Simulation summary

formula  system  method  remark  result
aqueous cleavage of the Si-O bond of Si(OH)3-OGe(OH)3 (a cluster model of SiGe's oxide) by HO2⁻ (keeping its O-O bond)  3 further explicit waters, etchant at 1 mol/L, associative path  ωB97M-V/SMD//B3LYP-D4  this method missed its lab check  activation free energy at 25 °C (largest rise from the reactants or any earlier minimum) 54.8 kJ mol⁻¹; log10 of the Eyring rate constant per bond (s⁻¹) at 25 °C and 1 M etchant 3.2; base-10 logarithm of the second-order rate constant per bond in L/(mol·s) from the Eyring equation at 25 °C and infinite dilution 6.4
Hf–O bond cleavage in Hf(OH)F2-OHf(OH)3 (a cluster model of HfO2) by HCl in aqueous solution  3 further explicit waters, etchant at 1 mol/L, its parts already together, a path on which the metal first binds the new group  ωB97M-V/SMD//B3LYP-D4  this method missed its lab check; the metal has fewer neighbors than in many solids, so may react far more easily than its film; the metal may hold too few waters; ωB97M-V's barriers on metals are below measured ones; forms with a further bridge, which can be much lower, were left out  activation free energy at 25 °C (largest rise from the reactants or any earlier minimum) 67.8 kJ mol⁻¹; per-bond log10 TST rate (rate in s⁻¹) for 1 M preassociated etchant at T = 25 °C 0.9
the aqueous cleavage of the Sc-O bond of Sc(OH)F(H2O)-OSc(OH)2(H2O) (a cluster model of Sc2O3) by H3PO4  3 further explicit waters, etchant at 1 mol/L, an alternative to the lowest path found, a path on which the metal first binds the new group  ωB97M-V/SMD//B3LYP-D4  this method missed its lab check; the metal has fewer neighbors than in many solids, so may react far more easily than its film; the metal may hold too few waters; ωB97M-V's barriers on metals are below measured ones; forms with a further bridge, which can be much lower, were left out  activation free energy at 25 °C (largest rise from the reactants or any earlier minimum) 52.1 kJ mol⁻¹
Cd–Te bond cleavage in Cd(OH)(H2O)2-TeH (a cluster model of CdTe) by HF in aqueous solution  3 further explicit waters, etchant at 1 mol/L, a path on which the metal first binds the new group  ωB97M-V/SMD//B3LYP-D4  this method missed its lab check; the metal has fewer neighbors than in many solids, so may react far more easily than its film; the metal may hold too few waters; ωB97M-V's barriers on metals are below measured ones  activation free energy at 25 °C (largest rise from the reactants or any earlier minimum) 65.6 kJ mol⁻¹; log10 of the Eyring rate constant per bond (s⁻¹) at 25 °C and 1 M etchant 1.3